| crystal | space group | method | calculated smallest valence-to-conduction band gap at the same k-point [eV] |
|---|---|---|---|
| CaN2Cl2 | C2/m | vdW-DF-cx | 5.444 |